Crystal; Space group; System; Method; Remark; Ionisation energy by G0W0 at the most stable face [eV]; Electron affinity by G0W0 at the most stable face [eV]
calcium ferrite-type CaAl2O4; Pnma; (001) surface; band alignment in G0W0 (on r²SCAN's bands); about 2.4 eV less on a face of like energy; 8.67; 0.29